Calculated properties

crystal, space group, method, result
Ta₂TiW, "P4/mmm, no. 123", r²SCAN+SOC, average DOS within approximately ±0.4 eV of the Fermi level 1.260 states/eV per atom
HfN₄Ti₂Zr, "P2/m, no. 10", r²SCAN, volume 10.7 Å3/atom